First-principles data

TaN (space group P-6m2), vacancy-assisted Ru migration, on Ta's site, paired with a vacancy of Ta by r2SCAN (remark: not checked against measurements; activation energies built on it missed their lab check) -> migration barrier (within the (001) plane) 3.57 eV, upper bound on the migration barrier (in all three dimensions) 4.72 eV, top of the highest hop in which the guest moves (above the lowest guest-vacancy pair) 3.19 eV
interstitial oxygen in amorphous indium gallium zinc oxide (In:Ga:Zn = 3:2:1), at a site where it rests at charge 0 as a peroxide ion, with O bonded to In at 2.10 Å, In at 2.12 Å, and O bonded to Zn at 2.18 Å, In at 2.21 Å by r2SCAN (remark: a learned potential made the glass; not checked against measurements, and a related check on crystals missed; the RPA puts such levels lower in energy; one site in one model) -> transition level below conduction band (0/-2) 0.77 eV
Ruddlesden-Popper Ba2ZrO4, stress-free, space group I4/mmm by r2SCAN+rVV10 (remark: not checked against measurements; functionals give different space groups) -> effective coordination number of Zr 6, largest displacement of Zr from its ideal site 0.00 Å, largest displacement of O from its ideal site 0.04 Å
initially bare amorphous Al2O3, after replacing 5.4 O per nm² by 2 Cl each, removal of one surface atom as AlCl3(g), 1.11 nm² cell by RPBE//r2SCAN+rVV10 (remark: not checked against measurements; a rebuilt layer, which a real surface needn't reach; an upper bound; one patch of a glass that a learned potential made) -> removal energy (at the easiest site found, with any ligands taken from the surface) 0.00 eV
Cl on O's site in amorphous InGaZnO4 (cooled at 3 K/ps), at an O site originally bonded to Ga at 1.87 Å, Zn at 2.06 Å, In at 2.12 Å, Fermi level at the conduction band minimum, against ½Cl2 and ½O2 by DD-PBE0 (remark: a learned potential made the glass; not checked against measurements; one site in one model) -> formation energy (charge +1) 1.43 eV, formation energy (charge -1) 2.16 eV
amorphous oxide with a metal composition of In:Ga:Zn = 4:1:1, O atom (neighbours In at 2.10 Å (which has 5 O), In at 2.12 Å (6 O), In at 2.26 Å (6 O), In at 2.28 Å (5 O); 3.62 Å from the defect) at interstitial H (charge -1; as H on metal; nearest metals Zn at 1.7 Å, In at 2.1 Å, Ga at 2.2 Å, In at 3.2 Å and In at 3.7 Å) by LAK on r2SCAN geometries (remark: such values missed their lab check; a learned potential made the glass; usually not the lowest form at this charge; includes a lasting rearrangement of the glass) -> quadrupole coupling C_Q of ¹⁷O 2.74 MHz, field-gradient asymmetry η 0.25
bare Ru(0001) versus methylated amorphous SiO2 (a model of SiOCH), with 2.8 Si-CH3 and 1.4 OH per nm², initial uptake of tricarbonyl(trimethylenemethane)ruthenium after the inhibitor trimethoxy(propyl)silane (100 Pa; a full layer wherever it stays), precursor at 10 Pa by transition-state theory on optB88-vdW//r2SCAN+rVV10 (no better than guessing on published processes) (remark: r2SCAN+rVV10 missed its lab check on sticking probabilities; first steps on ideal surfaces, not a film's selectivity; one patch of a glass that a learned potential made; the limits are for a further step that takes 1 s or no time; the slab may have a lower form; this approach missed its lab check on selectivity; uptake on Ru(0001) may be too high; uptake on SiOCH may be too low) -> lower limit of log10 of the uptake rate on Ru(0001) over that on SiOCH (250 °C) 0.1, lower limit of log10 of the uptake rate on Ru(0001) over that on SiOCH (350 °C) 0.0, upper limit of log10 of the uptake rate on Ru(0001) over that on SiOCH (250 °C) 1.7, upper limit of log10 of the uptake rate on Ru(0001) over that on SiOCH (350 °C) 3.5
amorphous SiO2 with 4.1 OH per nm², etch step (*O)SiF3 + NH3(g) → *OH + SiF3(NH2)(g) (NH3 breaking the last Si-O back bond; once the site has reacted with 2 HF), at the Si that starts bonded to F at 1.56, F at 1.57, F at 1.57 and O at 1.60 Å, whose 1.60 Å bond breaks, 1.45 nm² cell by r2SCAN+rVV10 (remark: one patch of a glass that a learned potential made; one site of one small amorphous model; the surface is metastable, as it has a lower form) -> zero-point correction to the activation barrier (from the adsorbed state) -0.08 eV, zero-point correction to the transition-state energy (relative to the separated reactants) 0.08 eV, zero-point correction to the adsorption energy before reaction 0.16 eV, zero-point correction to the reaction energy (from the separated reactants to the separated products) 0.01 eV
LiTaO3 (space group R3c), LiNbO3-type structure, in tension along [10-1-1], other stresses relaxed by HSE06 on r2SCAN geometries (remark: the same calculation in r2SCAN missed its lab check) -> ideal tensile strength (estimated at r2SCAN's peak strain) 9.43 GPa
gas-phase ligand-exchange reaction TiCl4 + Si2H6 → TiHCl3 + SiH3SiH2Cl by ωB97X-D3(BJ) -> activation entropy at 298 K and 1 bar (from separated reactants, singlet path) -137.4 J/(mol K), zero-point contribution to the activation enthalpy (from separated reactants, singlet path) 3.8 kJ/mol
gas-phase dissociation Ni(OMe)2 → Ni(OMe) + OCH3 by CCSD(T)//ωB97X-D3(BJ) (remark: not checked against measurements; spin-contaminated) -> bond dissociation energy at 0 K 3.93 eV
one tin atom on an unsupported, defect-free monolayer of 1H-WS2 by RPBE on r2SCAN+rVV10 geometries (remark: not checked against measurements; assumes that the spin changes freely) -> barrier to pass through the sheet from where it lands 7.71 eV
bare Mo(110), C atom (bonded to H and 2 O, and to Mo of the surface) of intact adsorbed HCOOH, coverage 0.89 per nm² by r2SCAN ΔSCF on r2SCAN+rVV10 geometries -> core-level C 1s binding energy (from the Fermi level, calibrated to one measured line) 286.17 eV
gaseous Hf(OMe)4(NH2Me) by PBE0-D3(BJ) -> shortest Hf-O distance (centre to ligand) 1.923 Å, longest Hf-O distance (centre to ligand) 1.961 Å, Hf-N distance (centre to ligand) 2.409 Å, intrinsic atomic orbital charge on the central Hf 1.57 e, Bader charge on the central Hf 2.69 e
Al/Sc-terminated L12 Al3Sc(100) with a flat, clean surface, primitive surface cell by PBEsol + Boltzmann transport (remark: the same calculation in r2SCAN missed its lab check on pure metals) -> diffuseness 1 - p of electron scattering (share of drift momentum lost, 0 if specular) 0.005, added resistivity times thickness per surface of a thick film 0.12 μΩ cm nm, diffuseness 1 - p of electron scattering (share of drift momentum lost, 0 if specular) (before relaxation) 0.007, added resistivity times thickness per surface of a thick film (if it were fully diffuse) 26.62 μΩ cm nm
the gas-phase dissociative ionization e⁻ + CH3CHFCH3 → CH3CHF⁺ + CH3 + 2 e⁻, parent molecule: 2-fluoropropane by r2SCAN-D4//ωB97X-D3(BJ) -> thermochemical threshold energy at 0 K 11.46 eV